DFT results

formula, space group, case, theory, remark, surface energy σ [J/m2]
ZnSnO₂(2 0 1̄) surface, C2/m, -, r2SCAN meta-GGA, -, 0.12
BaAg2SiS4, I222, (011) surface, r2SCAN meta-GGA, -, 0.48
MgZn₁₅Si₈O₄₀(1 1 1) surface, P1, -, r2SCAN meta-GGA, may be polar, 1.05
SrMgO2, Pnma, (101) surface, r2SCAN meta-GGA, -, 1.15